Calculated properties

## PtSn4 (space group Ccce, no. 68)
r2SCAN results
E_f: -0.22 eV per atom

## rock-salt NaF (space group Fm-3m)
PET-MAD-S 1.6+D3(BJ) (machine-learned potential) results
E_f: -3.02 eV per atom
measured: formation enthalpy -571 kJ/mol (298 K)

## Li2ZrF6 (space group P-31m)
PET-MAD-S 1.6+D3(BJ) (machine-learned potential) results
E_f: -3.73 eV per atom

## ZrTaC2 (space group P4/mmm, no. 123)
PET-OMat-S (machine-learned potential) results
E_f: -0.80 eV per atom

## TaTi4C5 (space group R-3m, no. 166)
PBEsol results
E_f: -0.89 eV per atom

## Cd3Hg3S3Te2Se (space group P31m, no. 157)
PBE+D3(BJ) results
remark: doubtful: it includes the strain energy of another functional's geometry
E_f: -0.33 eV per atom

## Y3C2I (space group P-3m1)
PBE results
E_f: -0.72 eV per atom

## MgGeP2 (space group I-42d)
PET-MAD-S 1.6 (machine-learned potential) results
E_f: -0.40 eV per atom

## Li4B2O5 (space group C2/c, no. 15)
r2SCAN results
remark: doubtful: it includes the strain energy of another functional's geometry
E_f: -2.41 eV per atom

## B3 AlP
PBEsol results
remark: doubtful: it includes the strain energy of another functional's geometry
E_f: -0.57 eV per atom
measured: formation enthalpy -39.3 kcal/mol (298 K)

## Li4H8O4BrCl3 (space group Pm, no. 6)
PBE+D2 results
remark: doubtful: it includes the strain energy of another functional's geometry
E_f: -1.46 eV per atom

## NiPtGeSi (space group Pmn21, no. 31)
r2SCAN results
remark: doubtful: it includes the strain energy of another functional's geometry
E_f: -0.47 eV per atom